compound  space group  system  method  remark  result
Si9C  Imm2  -  Tersoff (force field)  -  lowest zone-center optical phonon frequency (negative if imaginary) 131.8 cm^-1
PdNb2S3Se3  -  neutral Nb vacancy (next to 4 S and 3 Se) in a sheet, supercell size: 27 atoms  r²SCAN  -  DOS within ~0.4 eV of E_F 0.188 states/eV per atom
LiZnSb (lithium zinc antimonide)  Cmc21  Ga on the Zn site, 1 of 8 replaced  GGA-PBE  -  calculated ε(lowest unoccupied) − ε(highest occupied) 0.000 eV
CaB6 (calcium boride)  Pm-3m  Sr on the Ca site, 1 of 8 replaced  SCAN  doubtful: it includes the strain energy of another functional's geometry  ΔE_sub -0.32 eV
Ge3Si  P3m1  (11-20) surface, 5.9 Å film, hydrogen-capped  PET-MAD-S 1.6 (machine-learned potential)  -  γ (relative to bulk and molecular H2) 0.385 J/m²
ordered Sc0.5In0.5N  R-3m  neutral In vacancy, supercell size: 28 atoms  WC  doubtful  net spin magnetization integrated over the cell 0.271 Bohr magnetons; maximum local spin moment 0.039 Bohr magnetons
Te5Se  C2  -  MACE-MPA-0+D3(BJ) (machine-learned potential)  doubtful  average volume per atom 29.3 Å3/atom
CrPS4 (chromium phosphorus tetrasulfide)  -  two-dimensional crystal  LAK  -  electron affinity 4.62 eV